DFT results

Q: What does r2SCAN+rVV10 give for the surface obtained from bare a-InGaZnO4 by exchanging 0.9 O per nm² for 2 Cl apiece (lateral cell area of 1.16 nm²) (remark: one patch of a glass that a learned potential made)?
A: The shift of the vacuum level from the unmodified surface, relative to the potential deep in the slab is 0.21 eV.

Q: What does PBEsol ΔSCF on r2SCAN+rVV10 geometries give for a Cl atom (bonded to Si, and to Ir of the surface) of intact adsorbed SiCl4 on Ir(111)-(2×2)-O (θ = 1/4, fcc sites) (surface coverage 0.98 nm⁻²) (remark: not checked against measurements; at best metastable, as a reacted form is lower)?
A: The Cl 2p3/2 core-level shift (CLS) from Cl bound to Si in gas-phase SiCl4 after conversion to the vacuum scale by adding the adsorbate-free surface's work function is -1.24 eV.